First-principles data

With r2SCAN+rVV10, we obtain for In2Ti5Sb (Fmmm) (remark: the crystal is unstable) an energy liberated on incorporation of F2 of 10.10 eV per molecule.